First-principles data

Task: estimate the r²SCAN result for tetragonal IrPd<sub>3</sub>In<sub>4</sub> (space group P4/mmm, no. 123).
Answer: R at λ = 450 nm 43 %, R at λ = 550 nm 45 %, R at λ = 633 nm 49 % and R at λ = 650 nm 50 %